LiAlSn₂O₆ in No. 25
functional: revTPSS
remark: doubtful: it includes the strain energy of another functional's geometry
formation energy: -1.82 eV/atom